r²SCAN predicts that an O atom (bonded to 1 In and 2 Ga at 1.83 to 2.16 Å) in underdense amorphous InGaZnO4 of density 4.75 g/cm³ (sample 3, generated by quenching, no defect introduced) (remark: such values missed their lab check; a learned potential made the glass) has a quadrupole coupling C_Q of ¹⁷O of 5.93 MHz and a field-gradient asymmetry η of 0.37.
B3LYP-D4/C-PCM predicts that the third intermediate in the aqueous cleavage of the Si-N bond of Si(NH2)2F-NH2 (a cluster model of silicon nitride) by F⁻ (3 further explicit waters, etchant at 1 mol/L, associative path; at this point: adduct) has a Si-N distance (bond to the leaving group) of 2.029 Å, a Si-O distance (new bond) of 1.667 Å and an angle between the new bond and the bond to the leaving group of 87 degrees.
TASK gives O-vacancy defect near the interface between HfO2 and Si(001) (4.2 Å deep in a-HfO2 on the lower Si(001) face, interface 2, 3 Hf neighbours) (remark: one site in one model; a metastable level in HSE06; the same calculation in HSE06 missed its lab check) a transition level above valence band of Si (+1/0) of 0.86 eV.
r²SCAN+rVV10 gives the reaction SiH3(NiPr2) → SiH3* + NiPr2* (dissociative adsorption) on Mo(110) clean surface (surface supercell of 1.12 nm²) (remark: this method missed its lab check on barriers; a lower path may exist) an activation barrier (from the adsorbed state) of 0.45 eV, a transition-state energy (relative to the separated reactants) of -2.74 eV and a reverse barrier of 0.60 eV.
transition-state theory on RPBE//r²SCAN+rVV10 gives the etch step (*Si)2(*SiF)SiF + HF(g) → (*Si)2SiF2 + *SiHF (HF breaking the Si-Si dimer bond; doped with As; As in place of a subsurface Si, two bonds from the site) on Si(100)-(2×1), with one F on each dimer atom (1.18 nm² cell) (remark: r2SCAN+rVV10 missed its lab check on barriers; a state is metallic, and so sensitive to the k-mesh; for very heavy doping, and the dopant's effect is uncertain by about 0.1 eV) a log10 of the rate of crossing the barrier in s⁻¹ (from the gas at 1 Torr, per free site, 25 °C) of -22.3, a log10 of the rate of crossing the barrier in s⁻¹ (from the gas at 1 Torr, per free site, 250 °C) of -11.4 and a log10 of the rate of crossing the barrier in s⁻¹ (from the gas at 1 Torr, per free site, 600 °C) of -5.4.
TASK gives an O vacancy near the interface of amorphous SiO2 on amorphous InGaZnO4 (4.1 Å into the amorphous SiO2 from interface 1, at a site bonded to 2 Si) (remark: one site in one model; not converged with the cell's size; the same calculation in HSE06 missed its lab check) a transition level above valence band of amorphous InGaZnO4 (+2/0) of 2.17 eV.
rev-vdW-DF2 predicts that HN(CH3)2* → N(CH3)2* + H* on Ni/Si-terminated NiSi(111) has a N-H distance in the transition state (breaking bond) of 1.52 Å, a magnitude of the transition state's imaginary frequency (rigid slab) of 1098 cm-1, a net Bader charge on the adsorbate in the transition state of -0.65 e and a zero-point correction to the forward barrier of -0.23 eV.
r²SCAN+rVV10//rev-vdW-DF2 gives the reaction Ti(C6H6)2(g) + AlH3(N(CH3)3)(g) → TiAl(s) + 11/6 C6H6(g) + N(CH3)3(g) + CH4(g) (remark: this method missed its lab check, putting depositions too far uphill) an electronic reaction energy of -1.87 eV, a reaction free energy with each gas at 1 bar (200 °C) of -2.85 eV, a reaction free energy with each gas at 1 bar (300 °C) of -3.09 eV and a reaction free energy with each gas at 1 bar (400 °C) of -3.32 eV.
ωB97M-V//ωB97X-D3(BJ) gives S(OH)2⁻(g) → S(OH)⁻(g) + OH(g) (remark: not checked against measurements; the ion is at best metastable) a dissociation energy at 0 K of 1.54 eV.
r²SCAN on r²SCAN+rVV10 geometries gives a surface Ru atom (bonded to H and 9 Ru, and to B of the adsorbate; 1.2 Å below the adsorbate-free surface's top heavy atom; one of 2 alike) beside reacted BH3 (split into BH2 (on O and Ru) and H (on Ru)) on Ru(0001) with one hcp-bound O atom per four top-layer Ru atoms (2×2 periodicity) (surface concentration Γ = 0.99 nm⁻²) (remark: other products may be lower) a Bader charge of Ru (ground state) of 0.04 e, a Bader charge of Ru (with the core hole, counting its charge) of -0.26 e and a range of the initial-state Ru 3d5/2 shifts over the like atoms (highest less lowest) of 0.20 eV.
HSE06-D3(BJ)//r²SCAN+rVV10 predicts that the reaction AlH* + F* + SiH4(g) → AlH2* + SiH3F(g) at a top Al atom (originally bonded to 2 O and 2 F) on amorphous Al2O3 film surface carrying 7.2 fluorine atoms per nm² (cell area 1.11 nm²) (remark: not checked against measurements; a state may be metastable; one patch of a glass that a learned potential made; the surface is metastable, as it has a lower form) has a reaction energy of the ligand's uptake of 0.95 eV.
r²SCAN gives Th at the Σ7 (321)[-111] symmetric tilt grain boundary in fcc Ir (substituting for Ir 2.0 Å from the boundary plane, one solute atom per 0.83 nm²) (remark: this method missed its lab check) a segregation energy from a substitutional site in bulk Ir (negative if bound) of -1.81 eV.
RPBE//rev-vdW-DF2 gives the reaction Rh(CH2CHCH2)3* → Rh(CH2CHCH2)2(CH2CHCH)* + H* on Rh(111) precovered with 12.7 H per nm² (1.57 nm² cell) (remark: any barrier to entering the layer is left out) an energy of the transition state relative to the gas-phase reactant of 1.08 eV.
rev-vdW-DF2//r²SCAN+rVV10 predicts that HfCp(NMe2)3 adsorbed on amorphous SiO2 with 4.1 Si-CH3 per nm² (coverage 0.69 per nm², intact) (remark: not checked against measurements; one small patch, and a learned potential made the glass) has an adsorption energy (negative if bound) of -0.69 eV.
LDA on r²SCAN+rVV10 geometries gives an isolated slab with 8 metal-atom layers built from bulk ferroelectric Pca21 HfO2 in the (011) orientation (polar axis [001], H2O-covered surfaces (3 H2O/37 Å² each)) (remark: the same calculation in r2SCAN+rVV10 missed its lab check; includes the effect of the field from its faces' net charge; rough, as the bare film leaves this phase) an energy change from the bare film (per H2O taken up, negative if favorable) of -1.513 eV.
r²SCAN+rVV10 gives an inhibitor layer of chlorotrimethylsilane (bound by SiMe3Cl + H* → SiC3H9* + HCl) on amorphous Si3N4 with 4.3 NH2 and 4.3 NH per nm² (1.16 nm² cell, 0.9 molecules per nm²) (remark: one patch of a glass that a learned potential made; the slab has a lower form; this layer may not form) a fraction of the surface covered by the molecules' van der Waals spheres of 0.28, a diameter of the widest opening of 8.3 Å and a mean height of the molecules' top atoms above the surface of 3.4 Å.